With LDA, we obtain for Al-doped antipolar orthorhombic Pbca ZrO2 with 12.5% Al on the cation sites and 3.12% charge-compensating O vacancies on the O sites (εxx = εyy = +2% referred to the polar phase's (111) plane, this phase's own lowest-energy orientation, one SQS realization, Zr28Al4O62) (remark: not checked against measurements; the antipolar phase is strongly distorted) a shortest cell edge in the pseudocubic setting of 5.036 Å, an intermediate pseudocubic lattice parameter of 5.064 Å and a longest cell edge in the pseudocubic setting of 5.108 Å. Calculations on an O atom (bonded to 3 In at 2.06 to 2.13 Å) in In2O3 in the amorphous state (pristine structure from quench run 6) with HSE06 on r2SCAN geometries (remark: such values missed their lab check; a learned potential made the glass) yield a nuclear quadrupole coupling constant C_Q of ¹⁷O of 3.50 MHz. With r2SCAN, we obtain for an O atom (of a hydroxyl; neighbours In at 2.12 Å (which has 6 O), Ga at 2.17 Å (6 O), In at 2.52 Å (4 O); H at 0.972 Å; 0.97 Å from the defect) at interstitial H (charge -1; as a hydroxyl; nearest metals In at 2.5 Å, Ga at 2.7 Å, In at 2.8 Å, In at 2.8 Å and Ga at 2.9 Å) in In-Ga-O in the amorphous phase (In:Ga at. ratio 2:1) (remark: such values missed their lab check; a learned potential made the glass; it may ionize in a larger cell; metals trap two of the electrons, and in HSE06 such forms are almost never as stable as charge +1; includes a lasting rearrangement of the glass) a nuclear quadrupole coupling constant C_Q of ¹⁷O of -6.32 MHz and a ηQ of 0.15. With optB88-vdW//rev-vdW-DF2, we obtain for the reaction SiH3N(CH3)2* → SiH2N(CH3)2* + H* on Si-terminated tetragonal WSi2(112) precovered with 14.5 Si per nm² (1.24 nm² cell) (remark: the same calculation in rev-vdW-DF2 missed its lab check on clean surfaces' barriers; the search may have missed a lower arrangement of the layer; it binds differently on the clean surface) a ΔETS relative to the clean surface (gas-phase reference for both) of 0.51 eV. Calculations on brittle cleavage parallel to the (100) crystallographic plane of orthorhombic zirconium disilicide in Cmcm (C49 structure (c < a < b), atoms of the cut plane divided between the halves, one face ending in 1 Zr and 1 Si per cell, the other in 1 Zr and 3 Si per cell) with r2SCAN (remark: r2SCAN probably overstates the clean faces' magnetism; this cut was chosen for its relaxed work, and a flat one may break fewer bonds) yield a rigid-body separation energy E_sep at a crack opening of 1.4 Å of 2.798 J m⁻², a rigid-body separation energy E_sep at a crack opening of 1.9 Å of 3.432 J m⁻², a rigid-body separation energy E_sep at a crack opening of 2.6 Å of 3.877 J m⁻², a rigid-body separation energy E_sep at a crack opening of 3.6 Å of 4.118 J m⁻² and an unrelaxed cleavage energy at full separation of 4.278 J m⁻². Calculations on an H atom (neighbours Zn at 1.73 Å (which has 3 O), In at 1.88 Å (5 O); nearest O at 2.55 and 2.67 Å) at an O vacancy with one H 2.3 Å away (charge -1; as H on metal; the missing O was bonded to 1 Ga and 3 Zn; the metals nearest to the vacant site are Ga at 1.5 Å, Zn at 1.7 Å, Zn at 1.7 Å, Zn at 2.6 Å and In at 3.4 Å) in amorphous InGaZnO_x (In/Ga/Zn molar ratio 1/3/6) with HSE06 on r2SCAN geometries (remark: such values missed their lab check, which had only other elements; a learned potential made the glass; metals trap two of the electrons, and in HSE06 such forms are almost never as stable as charge +1) yield a C_Q(²H) of 0.065 MHz and a ηQ of 0.10. With HISS, we obtain for Mg on Si's site next to a vacancy of Si in 4H-SiC in P63mc (on the quasi-cubic site of Si and the quasi-cubic site of Si, net spin 1 μB at charge +1 and 0 μB at charge 0) (remark: the spin is unsure; may be a broken-symmetry spin state; the same atoms are lower as another defect; this method missed its lab check) a charge-state transition level (+/0) referenced to the VBM of 0.56 eV and a charge-state transition level (+/0) under the CBM of 3.12 eV. With binary-encounter-Bethe (BEB) theory on G0W0 levels//ωB97X-D3(BJ), we obtain for gaseous FeH(CO)3 (name: tricarbonylhydridoiron) (remark: not checked against measurements) an electron-impact total ionization cross section (TICS) at 8 eV of 0.00369 Å², an electron-impact total ionization cross section (TICS) at 10 eV of 0.296 Å², an electron-impact total ionization cross section (TICS) at 12 eV of 0.842 Å², an electron-impact total ionization cross section (TICS) at 15 eV of 1.66 Å², an electron-impact total ionization cross section (TICS) at 20 eV of 3.90 Å² and an electron-impact total ionization cross section (TICS) at 30 eV of 7.95 Å². With r2SCAN molecular dynamics, we obtain for one impact of a neutral 50 eV Ar atom on reconstructed bare β-Si3N4(0001) (at normal incidence, lateral offsets 1.78 Å from N (0.8 Å down from the top) and 0.46 Å from Si (1.9 Å down from the top), surface at 0 K) (remark: not checked against measurements; one trajectory, not a mean) a number of ruptured substrate bonds in the final configuration of 0.00. With r2SCAN+rVV10, we obtain for the band of the torsion of OH bonded to Si (the 3rd highest in wavenumber of 3 such; one mode per cell) at the reacting site after the step O-Mo(NMe2)3* → O-MoH(NMe2)2* + MeN=CH2 (earlier: Mo(NMe2)4 binds at O-H and loses NMe2 as HNMe2) on α-cristobalite SiO2(101) slab bearing 4.9 single silanols (≡Si-OH) per square nanometer of surface (computational cell 1.6 nm² in area) (remark: not checked against measurements; the product may have lower forms) an IR intensity per cell with the field normal to the surface of 0.3 km/mol. Calculations on the reaction N2H4(g) + C2H5* → N2H3* + C2H6(g) (exchange with a surface group; the molecule's H atom bonds to the surface group's C atom, and the rest of the molecule stays on the surface) at a surface Ga atom on otherwise H-covered GaN(0001) (H on three top atoms in four, a neighbouring Ga bears H, 1.05 nm² cell) with transition-state theory on HSE06-D3(BJ)//r2SCAN+rVV10 (remark: not checked against measurements; the barrier may be largely the molecule's release from another site) yield a log10 of the rate in s⁻¹ per unoccupied site for gas-phase reactant at 1 Torr crossing the barrier at 700 °C of 3.4, a log10 of the rate in s⁻¹ per unoccupied site for gas-phase reactant at 1 Torr crossing the barrier at 900 °C of 3.1, a log10 of the rate in s⁻¹ per unoccupied site for gas-phase reactant at 1 Torr crossing the barrier at 1100 °C of 3.0, a log k (base 10, s⁻¹) referenced to the adsorbed state, T = 700 °C of 5.3, a log k (base 10, s⁻¹) referenced to the adsorbed state, T = 900 °C of 6.6 and a log k (base 10, s⁻¹) referenced to the adsorbed state, T = 1100 °C of 7.5. Calculations on a C atom (bonded to 3 H and N; C-N 1.47 Å; one of 2 alike) of intact adsorbed Sn(NMe2)4 on fluorine-passivated Si(100)-2×1 surface with a single F on every dimer atom (areal coverage of 0.85 per square nanometer) with HSE06 ΔSCF on r2SCAN+rVV10 geometries (remark: not checked against measurements; at best metastable, as a reacted form is lower) yield a C 1s core-level shift (CLS) referenced to C with 3 H and one N as bonded neighbors in the isolated Sn(NMe2)4 molecule of 0.79 eV. Calculations on the reaction COOH* → CO* + OH* on Al/Ru-terminated RuAl(110) with optB88-vdW//rev-vdW-DF2 (remark: not checked against measurements) yield an energy of reaction with all species adsorbed separately of -1.35 eV. With optB88-vdW//rev-vdW-DF2, we obtain for the reaction SiH2I2* → SiHI2* + H* on Si-terminated tetragonal MoSi2(112) precovered with 3.6 (Cp) per nm² (slab area 1.65 × 10⁻¹⁴ cm² per cell) (remark: not checked against measurements; the layer rearranges into a higher form than its reference, and a lower one may exist; the search may have missed a lower arrangement of the layer) an energy of reaction with all species adsorbed separately of 0.21 eV. Calculations on PH3 on GaAs(110) where each outermost Ga holds one OH and each outermost As holds one H (adsorbed without dissociation, 0.74/nm²) with rev-vdW-DF2//r2SCAN+rVV10 (remark: not checked against measurements; the surface is metastable, as it has a lower form) yield an E_ads (negative for stable adsorption) of -0.29 eV. Calculations on an ordered monolayer of the amine C8H19N (R-NH2 → RNH2*, R = octyl) on bare tetragonal SrTiO3(001), TiO2-ended with BEEF-vdW on rev-vdW-DF2 geometries (remark: not checked against measurements; a small difference, which magnifies errors) yield a ΔE_rxn per additional molecule for a coverage change from 3.30 to 4.95 nm⁻² (exothermic if negative) of -0.9 eV.